Calculated properties

When a surface Zn atom (bonded to 3 S, and to N of the adsorbate; level with the adsorbate-free surface's top heavy atom) beside intact adsorbed SiMe3(NMe2) on bare zinc-blende ZnS(110) (coverage 0.82 × 10¹⁴ cm⁻²) is calculated with r2SCAN ΔSCF on r2SCAN+rVV10 geometries (remark: its lab check passed, but had no case like this; its calibration, in a metal, may not carry over), the binding energy Eb of the zinc 2p3/2 level with respect to the vacuum level of the surface without adsorbates (calibrated to one measured line) is 1027.09 eV. We ran RPBE ΔSCF on r2SCAN+rVV10 geometries on a Zn atom (bonded to 3 Cu of the surface) of the adsorbed product of the step ZnEt* → Zn* + Et* (earlier: ZnEt2 dissociates at its bond to Et) on bare (111)-oriented copper surface (coverage 1.14 × 10¹⁴ cm⁻²) (remark: its lab check passed, but had no case like this; its calibration, in a metal, may not carry over; the product may have lower forms) and found that its Zn 2p3/2 core-level binding energy relative to EF (calibrated against one experimental peak) is 1021.51 eV. When a Zn atom (in C2H5Zn; bonded to C, and to As of the surface) of the adsorbed product of the step ZnEt2 → ZnEt* + Et* on bare, unpassivated (110) InAs (coverage 0.64 × 10¹⁴ cm⁻²) is calculated with HSE06 ΔSCF on r2SCAN+rVV10 geometries (remark: its lab check passed, but had no case like this; its calibration, in a metal, may not carry over; the product may have lower forms), the binding energy Eb of the zinc 2p3/2 level with respect to the vacuum level of the surface without adsorbates (calibrated to one measured line) is 1027.27 eV. We ran PBEsol ΔSCF on r2SCAN+rVV10 geometries on a surface Zn atom (bonded to 3 O, and to N of the adsorbate; 1.1 Å below the adsorbate-free surface's top heavy atom) beside the adsorbed product of the step O-H* + Sn(iPr)(NMe2)3 → O-Sn(iPr)(NMe2)2* + HNMe2 on hydroxyl-terminated wurtzite ZnO(0001) with bridging OH at a surface density of 5.6 nm⁻² (coverage 0.92 × 10¹⁴ cm⁻²) (remark: its lab check passed, but had no case like this; the slab has an unscreened polarization field; the slab's own field lowers the top's lines by roughly 0.2 eV against the substrate's; its calibration, in a metal, may not carry over; the product may have lower forms) and found that its binding energy Eb of the zinc 2p3/2 level with respect to the vacuum level of the surface without adsorbates (calibrated to one measured line) is 1024.09 eV.